Calculated properties

Sn_6 cluster on a 1T-HfS$_{2}$ monolayer, lowest-energy geometry found, no chemical reaction with the support / HSE06+D3(BJ)//r²SCAN+rVV10 (remark: the same calculation in r2SCAN+rVV10 missed its lab check) / per-atom atomisation energy of the adsorbed cluster into gas-phase atoms, leaving the clean slab: 2.84 eV / energy to split into supported clusters of 4 and 2 atoms: 1.73 eV
reaction TiCpCl3* → TiCpCl2* + Cl* on Al-terminated Al3Ti(110) precovered with 5.0 C2H5 per nm², A = 1.4 nm² / r²SCAN+rVV10//rev-vdW-DF2 (remark: the same calculation in rev-vdW-DF2 missed its lab check on clean surfaces' barriers; the program warned about an electronic state; the layer rearranges into a higher form than its reference, and a lower one may exist; it binds differently on the clean surface) / transition-state destabilization relative to the clean surface, both energies referenced to the gas (positive = less stable): 0.73 eV
tetragonal InAlP$_{2}$ (indium aluminum phosphide) (P$\bar{4}$m2), Mn dopant on an In site (Mn$_{\mathrm{In}}$) / DD-RSH-CAM / shortest Mn–P bond length, q = 0: 2.49 Å / distance of the Mn atom from the lattice site, charge 0: 0.03 Å / shortest Mn–P bond length, q = -1: 2.50 Å / distance of the Mn atom from the lattice site, charge -1: 0.01 Å
zinc-blende SiGe (F-43m), Pt on Si's site, an ordered alloy, charge +1, spin 1/2, about C3v symmetry, nucleus: Ge with 4 Si at 2.40 to 2.41 Å, 6.12 Å from the atom with the most spin, mean of 3 alike / r²SCAN on HSE06 geometries (remark: sensitive to the k-mesh) / net unpaired spin inside the atomic Voronoi polyhedron: 0.015 electrons